a free-standing (111) film of 2 cation layers cut from cubic (fluorite, Fm-3m) CeO2 (bare) was studied in r2SCAN+rVV10 (remark: not checked against measurements), where its CN_eff (cation layer 1 from the surface, two-face average) equals 7.0. the reaction SiH2F* → SiH2* + F* on Si-terminated NiSi2(111) was studied in r2SCAN+rVV10//rev-vdW-DF2 (remark: the same calculation in rev-vdW-DF2 missed its lab check), where its energy barrier for the surface reaction from the adsorbed initial state equals 0.87 eV. missing O atom near the interface of amorphous HfO2 with amorphous In2O3 (site in the amorphous HfO2 film, 4.2 Å off interface 2, CN = 3 (Hf), electron chemical potential at the a-In2O3 VBM, with respect to O2 molecules) was studied in HISS (remark: one site in one model; a lower structure may be missing; not checked against measurements), where its defect formation energy in charge state +2 equals -1.31 eV. Within r2SCAN+rVV10//rev-vdW-DF2, RuCl(CO) adsorbed on the Al-terminated RuAl(100) surface pre-covered by 5.6 I nm⁻² (lateral cell area: 1.07 nm²) (remark: the same calculation in rev-vdW-DF2 missed its lab check on clean surfaces) is found to have a formation energy with Ru(s), CH4(g), H2O(g), HCl(g) and H2(g) as reference species of 1.11 eV and a coverage-induced change in adsorption energy from the clean surface (positive if weaker) of 0.58 eV. Within HSE06 + transition-state theory with a kT/h prefactor, regular network O atom close to the interface of amorphous Al2O3 on amorphous InGaZnO4 (1.4 Å into the amorphous Al2O3 from interface 2, total charge +1, reaction: among the atoms of O-H, a step that breaks In-O, In-O, In-O, Zn-O, O-Al, O-H, Al-O and Al-O and forms In-O, In-O, In-O, O-Al, O-Al and O-H) (remark: one path at one site in one model; a more direct path may be much lower; may include a change elsewhere in the stack; not checked against measurements) is found to have a lg(kf/s⁻¹), ZPE-corrected, at 125 °C of -9.7 and a lg(kf/s⁻¹), ZPE-corrected, at 400 °C of -0.2. Within r2SCAN on r2SCAN+rVV10 geometries, the adsorbed product of the step O-H* + O-HfCl3* → (O)2HfCl2* + HCl (earlier: HfCl4 binds at O-H and loses Cl as HCl) on (2×1)-reconstructed Si(100) surface with one Si–OH and one Si–H per dimer, all Si–OH on the same side of the row (surface coverage 0.85 nm⁻²) (remark: the product may have lower forms) is found to have an E_vac(with adsorbate) − E_vac(without adsorbate) of 0.57 eV. Within a collision-limit estimate on ωB97M-V//PBE0-D3(BJ), the gas-phase reaction SiF3Cl → SiF3 + Cl (remark: not checked against measurements) is found to have a log10 k∞ (s⁻¹), upper bound, 200 °C of -37.7, a log10 k∞ (s⁻¹), upper bound, 300 °C of -28.1 and a log10 k∞ (s⁻¹), upper bound, 400 °C of -21.4. Within RPBE//rev-vdW-DF2, RuOF(ads) on I-precovered Ru(0001) with an I areal density of 5.9 × 10^14 cm⁻² (lateral cell area: 1.02 nm²) (remark: the same calculation in rev-vdW-DF2 missed its lab check on clean surfaces) is found to have an adsorption energy, with more negative values meaning stronger binding of -2.69 eV and a coverage-induced change in adsorption energy from the clean surface (positive if weaker) of 1.24 eV. Within r2SCAN-D4//ωB97X-D3(BJ), dissociative electron ionisation of an isolated SnCl4(OH2) molecule into SnCl4⁺, neutral H2O and 2 outgoing electrons (remark: not checked against measurements) is found to have a reaction threshold energy from thermochemistry at 0 K of 11.31 eV. YRuSi (Pnma) (geometry optimized at the r²SCAN level, axis convention b < a < c) was studied in r2SCAN + SOC + Boltzmann transport with a constant relaxation time (remark: the same calculation in r2SCAN missed its lab check on Hall coefficients for a constant mean free path; so anisotropic that a polycrystal's value can lie far from the mean), where its ordinary low-field Hall coefficient RH for B ∥ a at 295 K (negative for electrons) equals 1.01 ×10⁻¹⁰ m³/C, its ordinary Hall effect (OHE) coefficient in a weak b-axis magnetic field at 295 K (negative for electrons) equals 9.11 ×10⁻¹⁰ m³/C, its ordinary part of the weak-field Hall coefficient at 295 K for H//c (RH < 0 if electron-like) equals 4.04 ×10⁻¹⁰ m³/C and its ordinary Hall coefficient R0 in the weak-field limit at 295 K, averaged over directions (negative for electron-like carriers) equals 4.72 ×10⁻¹⁰ m³/C. Within transition-state theory on HSE06-D3(BJ)//r2SCAN+rVV10, the etch step (*N)2(*NH)SiF + HF(g) + H2O(g) → (*N)(*NH)SiF2 + *NH + H2O(g) (HF breaking the Si-N back bond (to *N), with H2O as the proton's relay) on a-Si3N4 with 4.3 NH2/nm² and 4.3 NH/nm² (1.16 nm² slab cell, reaction at the Si with starting bonds of 1.61 Å to F and 1.70, 1.78 and 1.82 Å to N, of which the 1.78 Å one is cleaved) (remark: r2SCAN+rVV10 missed its lab check on barriers; a lower path may exist; its edge-sharing tetrahedra may be unusually reactive; one patch of a glass that a learned potential made; one site of one small amorphous model; the surface is metastable, as it has a lower form) is found to have a common logarithm of the rate coefficient in s⁻¹ for crossing the barrier from the adsorbed state at 25 °C of -15.1, a common logarithm of the rate coefficient in s⁻¹ for crossing the barrier from the adsorbed state at 250 °C of -3.7 and a common logarithm of the rate coefficient in s⁻¹ for crossing the barrier from the adsorbed state at 600 °C of 2.4. Within r2SCAN+rVV10//rev-vdW-DF2, Rh(CH2CHCH2)(CO)2 on Rh(211) (remark: the same calculation in rev-vdW-DF2 missed its lab check; the slab's lower magnetic state isn't used) is found to have an adsorption energy, with more negative values meaning stronger binding of -4.90 eV and a formation energy ΔEf with respect to solid rhodium and gaseous CH4, H2O and H2 of 3.71 eV. Within r2SCAN with a full core hole, an O atom (of a hydroxyl; neighbours Zn at 2.12 Å (which has 4 O), In at 2.17 Å (5 O), In at 2.21 Å (6 O); H at 0.986 Å; 0.99 Å from the defect) at interstitial H (charge +1; as a hydroxyl; nearest metals In at 2.5 Å, Zn at 2.6 Å, In at 2.6 Å, Zn at 2.7 Å and Ga at 2.9 Å) in low-density amorphous InGaZnO4 (5.53 g/cm³) (broadening of 1 eV, energy axis shifted so the ZnO peak matches experiment) (remark: not checked against measurements; a learned potential made the glass; includes a lasting rearrangement of the glass) is found to have an O K-edge XAS cross section at the maximum of the sole peak of 1.30 Mb. Within harmonic transition-state theory on RPBE//rev-vdW-DF2, the reaction RhCl2(a) → RhCl(a) + Cl(a) on RhSi(011) in the MnP structure with Si termination (axes b < a < c) (remark: no saddle was found on the path) is found to have a log10 of the reverse rate coefficient in s⁻¹ per surface site at 300 °C, for unit coverages of the reacting species of 7.0. scission of SiH2Cl* into SiH2* and Cl* on the (100) face of the δ phase of Ni2Si terminated by Ni (axes b < a < c) was studied in harmonic transition-state theory on optB88-vdW//rev-vdW-DF2 (remark: the same calculation in rev-vdW-DF2 missed its lab check on barriers), where its log10 of the forward rate constant in s⁻¹ at 200 °C equals 8.3, its log10 of the forward rate constant in s⁻¹ at 300 °C equals 9.1, its log10 of the forward rate constant in s⁻¹ at 400 °C equals 9.7 and its log10 of the reverse rate coefficient in s⁻¹ per surface site at 300 °C, for unit coverages of the reacting species equals 10.4. Within scalar-relativistic CCSD(T), a pair of neutral Ne and W atoms in vacuum (zero of energy at infinitely separated atoms, lowest electronic state obtained) (remark: not checked against measurements) is found to have an E_int at R = 0.3 Å of 4540.1 eV, an E_int at R = 0.35 Å of 3010.1 eV, an E_int at R = 0.4 Å of 2077.4 eV, an E_int at R = 0.45 Å of 1480.5 eV, an E_int at R = 0.5 Å of 1076.5 eV and an E_int at R = 0.6 Å of 585.1 eV. MoCl5 adsorbed on a full inhibitor layer of acetone (bound by acetone → C3H5O* + ½ H2; 4.6 per nm²) on clean (110) facet of Mo (10 Pa gas pressure, 1.54 nm² cell) was studied in transition-state theory on r2SCAN+rVV10 (remark: not checked against measurements; each molecule is taken to wait as the bound ion; the adsorbed precursor is ionized, so this holds only at about one per cell; with estimated vibrations), where its log10 of the equilibrium fractional coverage of the molecular (non-dissociated) precursor state at 400 °C, ignoring its reactions equals -0.2. the aqueous conversion of [Ba(C2H6O7P2)(H2O)6] (capped square antiprismatic, singlet, ligand bound by 1 alcohol OH and 2 phosphoryl O, protonated at coordinated alcohol O and phosphoryl O ×2) to [Ba(C2H6O7P2)(H2O)7] (capped square antiprismatic, singlet, ligand bound by 2 phosphoryl O, protonated at alcohol O and phosphoryl O ×2) (balanced by liquid water; ligand, in any protonation state: 1-hydroxyethane-1,1-diphosphonate) was studied in ωB97M-V/SMD//B3LYP-D4 with 12 explicit outer waters and a learned potential's vibrations (remark: not checked against measurements; unsure by about 10 kJ/mol), where its ΔG° at 25 °C equals 36.0 kJ/mol. Within a collision-limit estimate on r2SCAN-D4//PBE0-D3(BJ), the gas-phase reaction GaH2(NEt2) → GaH2 + NEt2 (remark: not checked against measurements) is found to have a log10 k∞ (s⁻¹), upper bound, 200 °C of -15.3, a log10 k∞ (s⁻¹), upper bound, 300 °C of -9.4 and a log10 k∞ (s⁻¹), upper bound, 400 °C of -5.2. single Ru atom on freestanding 1H-WS2 monolayer with one S vacancy in the top S layer (where the adatom comes to rest after approaching the upper face) was studied in r2SCAN+rVV10 (remark: this method missed its lab check), where its height above the mid-plane of the sheet equals 1.94 angstrom. Within a collision-limit estimate on r2SCAN-D4//PBE0-D3(BJ), the gas-phase reaction ZnMe(nBu) → ZnMe + nBu (remark: not checked against measurements) is found to have a log10 k∞ (s⁻¹), upper bound, 200 °C of -10.6, a log10 k∞ (s⁻¹), upper bound, 300 °C of -5.5 and a log10 k∞ (s⁻¹), upper bound, 400 °C of -1.9. The band of the As-H stretch of AsH bonded to three Al (one mode per cell) at the reacting site after the step AsH2C(CH3)3(g) → AsHC(CH3)3* + H* (at two bonded surface atoms (bare Al and bare As)) on clean AlAs(110) (A_cell = 1.4 nm²) was studied in DFT-PBEsol (remark: not checked against measurements; the product may have lower forms), where its IR band intensity per simulation cell (electric field along the surface normal) equals 2.8 km/mol. the second transition state in the aqueous cleavage of the Si-Si bond of Si(OH)2F-SiH3 (a cluster model of silicon) by HF (3 further explicit waters, etchant at 1 mol/L, associative path; at this point: Si-Si breaks and 3 H transfers) was studied in B3LYP-D4/C-PCM, where its r(Si–Si_leaving) equals 3.275 angstrom and its imaginary-mode frequency νi (magnitude) equals 168 1/cm. The reaction Ru(PhEt)(Et-chd) → Ru(PhEt)* + Et-chd (Ru(PhEt)(Et-chd) = (1-ethyl-1,4-cyclohexadiene)(ethylbenzene)ruthenium) at a full inhibitor layer of butylphosphonic acid (bound by BuPO3H2 + OH* → PC4H10O3* + H2O; 3.4 per nm²) on non-crystalline SiO2 with 4.1 surface OH groups per square nanometer (10 Pa gas pressure, 1.45 nm² cell) was studied in transition-state theory on optB88-vdW//r2SCAN+rVV10 (remark: not checked against measurements; a spectator ligand has slipped on or left its metal; from a constrained structure, not a true saddle; one patch of a glass that a learned potential made; the constraint may raise the top; the slab has a lower form; the true top may be higher; with estimated vibrations), where its log10 of the site-normalized net reaction rate in s⁻¹ at 150 °C, with competing channels neglected equals -38.5, its log10 of the site-normalized net reaction rate in s⁻¹ at 250 °C, with competing channels neglected equals -31.6 and its log10 of the site-normalized net reaction rate in s⁻¹ at 350 °C, with competing channels neglected equals -26.8. Within RPBE//rev-vdW-DF2, the elementary step SiH4(ads) + F(ads) → SiH3(ads) + HF(ads) on the Si-terminated (10-12) surface of TaSi2 (remark: not checked against measurements) is found to have a reaction energy E_rxn, non-interacting separate adsorbates of 0.78 eV. Within HSE06 (relaxed in HSE06), the Cl-for-O substitution in amorphous In-Zn oxide with 1 In to every 3 Zn (at the oxygen position bound to zinc at 1.95, 1.98 and 2.01 Å and to indium at 2.22 Å before defect formation) (remark: a learned potential made the glass; not checked against measurements; one site in one model) is found to have an energy change on filling the oxygen vacancy from ½Cl2 (charge 0 before and +1 after, Fermi level at the conduction band edge, negative if favourable) of -2.07 eV. Within DFT-PBEsol, cleavage through a sheet of Pd on Fe sites in the (110) plane of Fe (Im-3m) (4.55 Pd per nm² or 1 per 4 primitive cells of the plane, neutral cell, cut between atomic planes 1.97 Å apart, with Pd on the relaxed surface after cleaving) is found to have a net Bader charge of palladium of -0.67 e, a d_min(Pd-Fe) of 2.415 angstrom, a Pd height above the topmost host atom of 0.02 angstrom and a Pd magnetic moment of 0.43 μ_B. Within harmonic transition-state theory on optB88-vdW//rev-vdW-DF2, the reaction Ta(CH3)3Cl2* + Al(CH3)3* → Al(CH3)3Cl* + Ta(CH3)3Cl* on Al-terminated Al3Ta(110) (remark: the same calculation in rev-vdW-DF2 missed its lab check on barriers; an adsorbed state has a lower form, perhaps behind a barrier; DFT didn't follow the whole path) is found to have a log10 of the forward rate coefficient in s⁻¹ per surface site at 200 °C, for unit coverages of the reactants of 7.9, a log10 of the forward rate coefficient in s⁻¹ per surface site at 300 °C, for unit coverages of the reactants of 8.5 and a log10 of the forward rate coefficient in s⁻¹ per surface site at 400 °C, for unit coverages of the reactants of 8.9. SiH3CH3 on the Si-terminated C49-TiSi2(021) surface (a < c < b) was studied in RPBE//rev-vdW-DF2 (remark: the same calculation in rev-vdW-DF2 missed its lab check), where its adsorption energy, with more negative values meaning stronger binding equals 0.30 eV and its ΔE_form with CH4, SiH4 and H2 gases as the energy reference equals 0.62 eV. Within ωB97M-V//ωB97X-D3(BJ), cleavage of the CH3–O bond in gas-phase OCH3 (parent molecule: methoxy radical) (remark: not checked against measurements) is found to have an energy required to break the bond at T = 0 K of 3.94 eV. missing O atom near the interface of amorphous Al2O3 with amorphous InGa3Zn2O8 (6.5 Å from interface 2 in a-InGa3Zn2O8, coordinated by 1 Ga, 2 In and 1 Zn) was studied in HISS (remark: one site in one model; a nearby site is lower; a lower state of another sort isn't counted; not converged with the cell's size; a lower structure may be missing; the same calculation in HSE06 missed its lab check), where its effective correlation energy U_eff at charge state +1 equals -1.60 eV. Within r2SCAN+rVV10, the reaction [C4H10O3P]H* + Hf(OtBu)4 → [C4H10O3P]Hf(OtBu)3* + tBuOH (Hf(OtBu)4 = tetrakis(tert-butoxo)hafnium) at a full inhibitor layer of butylphosphonic acid (bound by BuPO3H2 → PC4H10O3* + ½ H2; 5.4 per nm²), less one molecule per cell, on clean (110) facet of W (slab cell with a surface area of 1.48 nm²) (remark: an inhibitor lifts off the surface, over an unknown barrier; an unconfirmed saddle; the reference layer relaxed to a lower form) is found to have a TS H···O distance, shorter reacting contact of 1.10 angstrom, a longer reacting H–O bond distance at the saddle point of 1.35 angstrom, a TS Hf···O distance, shorter reacting contact of 2.09 angstrom and a longer reacting Hf–O bond distance at the saddle point of 2.39 angstrom.